crystal  case  functional  remark  energetically favored charge state with the Fermi level at the top of the valence band of amorphous InGaZnO4 [e]  stable charge state with the Fermi level at the conduction band minimum of a-InGaZnO4 [e]
O vacancy with added H near the amorphous Al2O3/amorphous InGaZnO4 interface  d_int = 5.1 Å (in a-Al2O3, from interface #1)  HISS  one site in one model; shallow levels aren't counted; the passivant doesn't stay bonded at the defect  3  1
N_O with an additional F near the a-SiO2/a-InGaZnO4 interface, model 2  d_int = 1.5 Å (in a-InGaZnO4, from interface #1)  r2SCAN meta-GGA  one site in one model; shallow levels aren't counted; includes a wider rearrangement of the stack  3  0.00